First-principles data

Within r2SCAN+D3(BJ)+SOC, the (11-20) facet of TiPo (P6_3/mmc) (3.7 Å thin film) is found to have a work function of 3.73 eV.
A (100)-oriented slab of rubidium superoxide (RbO2) (ca. 10 Å thick, outermost rubidium exchanged for potassium) was studied in PBEsol, where its computed energy gap equals 0.00 eV.
Within HSE06, Ba3PbCa4Te8 (I4/mmm) is found to have an energy of mixing ΔE_mix (reference states: BaCaTe2 and PbCaTe2, both in space group P4/mmm) of 7.000 meV atom⁻¹.
Within r2SCAN+SOC, the (101) surface of ScTi4Ir5 (P4/mmm) (8.7 Å film) (remark: doubtful) is found to have an average DOS within approximately ±0.2 eV of the Fermi level of 0.675 states/eV per atom.